DFT results

[RPBE] oxygen interstitial in the asymmetric 61.9° (1 -5 5)/(-7 -1 1) coincidence boundary (Σ17) of bcc molybdenum, number 57 of 60 candidate sites, most stable first, ranked by a machine-learned force field, solute areal density 0.71 nm⁻² (remark: not checked against measurements): segregation energy from its most stable site in bulk Mo (negative if bound) = -0.45 eV